Calculations on the band of the bend of OH bonded to Hf and Si (one mode per cell) at the reacting site before the step O-HfCl3* + N2H4 → O-HfCl2(NHNH2)* + HCl (earlier: HfCl4 binds at O-H and loses Cl as HCl) on Q³ α-cristobalite SiO2(101) surface (4.9 SiOH nm⁻²) (1.6 nm² cell) with r²SCAN+rVV10 (remark: such values missed their lab check in r2SCAN+rVV10) yield a harmonic wavenumber of 1136 cm-1 and a harmonic wavenumber with D in place of H of 872 cm-1.

Calculations on GeH4 adsorbed on Cl-capped silicon (100)-(2×1) surface, one Cl on each atom of the dimers (1.18 nm² cell) with r²SCAN+rVV10 (remark: not checked against measurements) yield a molecular adsorption energy (negative if bound) of -0.14 eV.

Calculations on one Ar atom on free-standing monolayer h-BN with a divacancy (in its physisorption well) with r²SCAN+rVV10 yield a net spin moment of 0.00 μB.

With HSE06-D3(BJ)//r²SCAN+rVV10, we obtain for the reaction O-H* + MoO2(acac)2 → O-MoO(OH)(acac)2* (MoO2(acac)2 = bis(acetylacetonato)dioxomolybdenum) on amorphous Ta2O5 film surface with an areal OH density of 4.7/nm² (1.27 nm² cell) (remark: not checked against measurements; one patch of a glass that a learned potential made; the slab has a lower form) a reaction energy (from the separated reactants to the adsorbed products) of -0.89 eV.

Calculations on an N atom (bonded to 3 C, and to Mo of the surface; one of 2 alike) of intact adsorbed 1,3-dimethylimidazol-2-ylidene on bare Mo(110) (coverage 0.89 per nm²) with r²SCAN ΔSCF on r²SCAN+rVV10 geometries (remark: its lab check passed, but had no case like this) yield a core-level N 1s binding energy (from the Fermi level, calibrated to one measured line) of 400.10 eV.

Calculations on an O atom (bonded to 1 In, 1 Ga and 1 Zn; 2.80 Å from the defect) at an O vacancy holding one H (charge -1; as H on metal; the missing O was bonded to 3 In and 1 Zn; nearest metals Zn at 1.5 Å, Zn at 1.7 Å, Zn at 1.8 Å, Zn at 2.4 Å and Zn at 3.2 Å) in a-InGaZnO4 with r2SCAN meta-GGA (remark: such values missed their lab check; a learned potential made the glass; metals trap two of the electrons, and in HSE06 such forms are almost never as stable as charge +1; includes a lasting rearrangement of the glass) yield a quadrupole coupling C_Q of ¹⁷O of 4.24 MHz and a field-gradient asymmetry η of 0.52.

With PBEsol on r²SCAN+rVV10 geometries, we obtain for the perovskite phase of BaSnO3 ((111) film at 0% biaxial strain, space group Pm-3m, pseudocubic axes a ≤ b ≤ c) (remark: not checked against measurements) a mean Born effective charge of Ba along a of 2.78 e, a mean Born effective charge of Ba along b of 2.78 e, a mean Born effective charge of Ba along c of 2.77 e, a mean Born effective charge of Sn along a of 4.44 e, a mean Born effective charge of Sn along b of 4.44 e and a mean Born effective charge of Sn along c of 4.44 e.

Calculations on a-HfO2 (initially 6.7 OH/nm²) with 1.7 OH/nm² replaced by F (1.20 nm² cell) with r²SCAN+rVV10 (remark: one patch of a glass that a learned potential made) yield a mean Bader charge (added F bonded to 1 Hf) of -0.75 e and a mean F-Hf bond length (added F bonded to 1 Hf) of 1.952 Å.

With harmonic transition-state theory on RPBE//rev-vdW-DF2, we obtain for the reaction Si2H6* + Br* → SiH3SiH2* + HBr* on Si-terminated C54-TiSi2(111) a log10 of the forward rate constant in s⁻¹ (200 °C, per site at unit coverages) of 2.4, a log10 of the forward rate constant in s⁻¹ (300 °C, per site at unit coverages) of 4.2, a log10 of the forward rate constant in s⁻¹ (400 °C, per site at unit coverages) of 5.4 and a log10 of the backward rate constant in s⁻¹ (300 °C, per site at unit coverages) of 9.2.

Calculations on the gas-phase reaction LaBr → La + Br with CCSD(T)//PBE0-D3(BJ) (remark: not checked against measurements; a ground state's spin is unsure; spin-orbit coupling is treated only roughly) yield a bond dissociation enthalpy at 298 K of 426.7 kJ/mol.

Calculations on the reaction Ru(cymene)(chd)* → Ru(cymene)* + chd* on Ru(10-15) (chd: 1,3-cyclohexadiene, cymene: p-cymene) with harmonic transition-state theory on r²SCAN+rVV10//rev-vdW-DF2 (remark: the same calculation in rev-vdW-DF2 missed its lab check on barriers) yield a log10 of the forward rate constant in s⁻¹ (200 °C) of 7.6, a log10 of the forward rate constant in s⁻¹ (300 °C) of 8.6, a log10 of the forward rate constant in s⁻¹ (400 °C) of 9.4, a log10 of the backward rate constant in s⁻¹ (300 °C, per site at unit coverages) of 1.0 and a log10 of the reaction probability per collision from the gas (300 °C) of 0.0.

With r²SCAN+rVV10, we obtain for MoCl5 adsorbed on a full inhibitor layer of butanethiol (bound by BuSH → C4H9* + S* + ½ H2; 2.7 per nm²) on clean W(110) surface (1.48 nm² cell) (remark: not checked against measurements; the inhibitors move aside, over an unknown barrier) a molecular adsorption energy (negative if bound) of -4.54 eV.

With DD-PBE0, we obtain for O-site vacancy in 1:1 Ga:Zn amorphous oxide (cation atomic ratio) (remark: a learned potential made the glass; may be too deep; leaves out levels buried in the valence band) a standard deviation over sites of the filled Kohn-Sham defect level (charge 0) of 0.37 eV.

With r²SCAN+rVV10//rev-vdW-DF2, we obtain for Al(CH3)3Br* → Al(CH3)3* + Br* on the Al-terminated Al3Ta(110) surface (remark: this method puts whole depositions too far uphill) a reaction energy (each species adsorbed separately) of -0.61 eV.

With HSE06 ΔSCF on r²SCAN+rVV10 geometries, we obtain for a surface Al atom (bonded to 4 O, and to Cl of the adsorbate; 1.0 Å below the adsorbate-free surface's top heavy atom) beside intact adsorbed HfCl4 on clean a-Al2O3 slab (coverage 0.90 per nm²) (remark: its lab check passed, but had no case like this; one small patch, and a learned potential made the glass; its calibration, in a metal, may not carry over; at best metastable, as a reacted form is lower) a core-level Al 2p3/2 binding energy (from the vacuum level of the adsorbate-free surface, calibrated to one measured line) of 80.55 eV.

With harmonic transition-state theory on r²SCAN+rVV10//rev-vdW-DF2, we obtain for CH3NCH2(ads) → CH3N(ads) + CH2(ads) on mixed-terminated (Ni/Si) NiSi(111) (remark: the same calculation in rev-vdW-DF2 missed its lab check on barriers) a log10 of the forward rate constant in s⁻¹ (200 °C) of 2.4, a log10 of the forward rate constant in s⁻¹ (300 °C) of 4.5, a log10 of the forward rate constant in s⁻¹ (400 °C) of 6.0, a log10 of the backward rate constant in s⁻¹ (300 °C, per site at unit coverages) of 0.2 and a log10 of the reaction probability per collision from the gas (300 °C) of 0.0.

With r²SCAN+rVV10, we obtain for one Ne atom in organosilicate glass (SiCOH) with one methyl group to each Si (modelled as Si22C22O33H66) (at one cell's lowest site, centred 2.54 Å from the nearest atom of the undisturbed glass, closest contact Ne to H 2.61 Å, at rest) (remark: the glass is a bond-switching model) a harmonic wavenumber of the guest with the glass held still (highest mode) of 80 cm-1, a harmonic wavenumber of the guest with the glass held still (2nd highest mode) of 60 cm-1 and a harmonic wavenumber of the guest with the glass held still (3rd highest mode) of 40 cm-1.

With DFT-LDA, we obtain for Zn and Si co-doped wurtzite AlN (8.33% and 8.33% of cation sites, respectively) (stress-free, one quasi-random Al40Zn4Si4N48 cell) (remark: the same calculation in r2SCAN+rVV10 missed its lab check) an electromechanical coupling kt² of 6.8 %.

Calculations on the reaction SiCl2N(C(CH3)(NCH3))(CH3)* → Me-amd* + SiCl2* on Ni-terminated δ-Ni2Si(100) (axes b < a < c) (Me-amd: N,N'-dimethylacetamidinate) with rev-vdW-DF2 (remark: this method missed its lab check) yield an activation barrier from the adsorbed reactant of 0.33 eV.

Calculations on the reaction Hf(MeCp)2Me(OMe) → Hf(MeCp)2(OMe)* + Me* (Hf(MeCp)2Me(OMe) = methoxo(methyl)bis(methylcyclopentadienyl)hafnium) on bare cubic TaN(100), distorted (1.54 nm² cell) with rev-vdW-DF2//r²SCAN+rVV10 (remark: not checked against measurements; a structure isn't fully relaxed; its electronic state is in doubt; the ideal slab's distortion is peculiar to this cell) yield a reaction energy (from the separated reactants to the adsorbed products) of -2.12 eV.

Calculations on gaseous Ga(iPr-fmd) (iPr-fmd: N,N'-diisopropylformamidinato) with PBE0-D3(BJ) yield a dipole moment of 1.87 D, a HOMO energy of -5.87 eV, a calculated HOMO-LUMO gap of 4.79 eV, a zero-point energy of 564.0 kJ/mol, a standard entropy at 298 K of 476 J/(mol K) and a harmonic wavenumber of the strongest infrared band of 1631 cm-1.

With r2SCAN meta-GGA, we obtain for gadolinium-doped tetragonal ZrO2 (space group P42/nmc) with Gd on 6.25% of its cation sites and compensating vacancies on 1.56% of its O sites (clamped to the polar phase's (111) plane at -1% biaxial strain, in its own lowest orientation, one quasi-random Zr30Gd2O63 cell) (remark: the same calculation in r2SCAN+rVV10 missed its lab check) an energy relative to the polar Pca21 film of 3.1 meV per formula unit.

With scalar-relativistic LDA, we obtain for the Zn–Cs pair (neutral atoms, isolated) (lowest electronic state found, head-on collision, by centre-of-mass energy) (remark: not checked against measurements) a distance of closest approach (at 1000 eV) of 0.649 Å and a distance of closest approach (at 3000 eV) of 0.462 Å.

Calculations on a surface Al atom (bonded to 6 Ni and 3 Al, and to O of the adsorbate; 0.1 Å above the adsorbate-free surface's top heavy atom; one of 3 alike) beside reacted O3 (split into 3 × O (on Al and Ni)) on clean NiAl(110) surface (coverage 1.08 per nm²) with r²SCAN+rVV10 (remark: other products may be lower) yield a shortest bond length Al-Ni of 2.43 Å, a longest bond length Al-Ni of 2.63 Å, a shortest bond length Al-Al of 2.89 Å, a longest bond length Al-Al of 2.94 Å and a bond length Al-O (to the adsorbate) of 1.79 Å.

With r2SCAN meta-GGA, we obtain for nickel on a copper site at a coherent twin boundary (CTB) on (111) in copper (Fm-3m) a Bader charge of Ni (on the site nearest the fault plane) of -0.08 e, a distance from Ni to its nearest atom (on the site nearest the fault plane) of 2.518 Å, a Bader charge of Ni (far from the fault) of -0.08 e, a distance from Ni to its nearest atom (far from the fault) of 2.516 Å and a relaxation volume (far from the fault) of -1.3 Å³.

With PBEsol + Kubo-Greenwood, we obtain for randomly placed Al atoms on Mo sites in Mo2N (I41/amd) (6.2 per 100 lattice sites, or 9% of the Mo sites, atoms at rest, averaged over directions) (remark: not checked against measurements; the perfect host distorts too; even the perfect host changes shape in PBEsol, so it may not keep this structure) a residual resistivity of 99.9 μΩ cm and a residual resistivity per defect concentration of 16 μΩ cm per % of sites.

With unimolecular rate theory on ωB97M(2)//PBE0-D3(BJ), we obtain for gaseous Rh(CH2CHCH2)(CO)2 (10 Pa in 100 Pa of N2) (remark: the same calculation in ωB97M-V missed its lab check on main-group rates) a log10 of an upper bound on the total one-step unimolecular decomposition rate in s⁻¹ (100 °C) of -9.0, a log10 of an upper bound on the total one-step unimolecular decomposition rate in s⁻¹ (200 °C) of -3.3, a log10 of an upper bound on the total one-step unimolecular decomposition rate in s⁻¹ (300 °C) of 0.4, a log10 of an upper bound on the total one-step unimolecular decomposition rate in s⁻¹ (400 °C) of 2.8 and a temperature at which an upper bound on the total one-step unimolecular decomposition rate reaches 0.01 s⁻¹ of 230 °C.

With r2SCAN meta-GGA, we obtain for the Ag_C defect in cubic diamond (carbon) (in its lowest form at each charge) (remark: the spin is unsure) a relaxation volume (charge -1, Fermi level at the valence band top) of 14.6 Å³, a relaxation volume (charge -1, Fermi level at the conduction band bottom) of 13.8 Å³, a slope of the formation energy with tensile biaxial strain in the (001) plane (charge -1, Fermi level at the valence band top) of -734 meV/%, a slope of the formation energy with tensile strain under uniaxial stress along [110] (charge -1, Fermi level at the valence band top, minimum over orientations) of -388 meV/% and a slope of the formation energy with tensile strain under uniaxial stress along [110] (charge -1, Fermi level at the valence band top, maximum over orientations) of -336 meV/%.

Calculations on an N DB with three Ga back bonds near the SiO2/(1-100) GaN interface (0.9 Å into the GaN from interface 2) with TASK (remark: one site in one model; shallow levels aren't counted) yield a stable charge with the Fermi level at the VBM of GaN of 0.00 e and a stable charge with the Fermi level at the CBM of GaN of -1 e.

With LAK on r²SCAN geometries, we obtain for an O atom (bonded to 4 Zn; 2.77 Å from the defect) at interstitial H (charge -1; as a hydroxyl; nearest metals Zn at 2.4 Å, Zn at 2.5 Å, Zn at 2.5 Å, Zn at 2.6 Å and Zn at 2.7 Å) in amorphous In-Zn oxide (In:Zn = 1:5) (remark: such values missed their lab check; a learned potential made the glass; metals trap two of the electrons, and in HSE06 such forms are almost never as stable as charge +1; includes a lasting rearrangement of the glass) a quadrupole coupling C_Q of ¹⁷O of 1.81 MHz.

With ωB97M-V//ωB97X-D3(BJ), we obtain for the gas-phase dissociation Si(allyl)Me3 → SiMe3 + allyl (remark: not checked against measurements) a bond dissociation energy at 0 K of 3.34 eV.

With r2SCAN meta-GGA, we obtain for the fcc Cu(111) / 4 atomic planes of bcc Ta(110) / hcp Ru(0001) junction (listed from the bottom up, matched at 25:18:22 surface cells, strained by up to 1.4%, each crystal's close-packed rows turned from the last one's by 10° then 5°) (remark: an idealized interface) an interlayer spacing (between the Ta and the upper Ru) of 2.29 Å and a shortest Ta-Ru distance (between the Ta and the upper Ru) of 2.57 Å.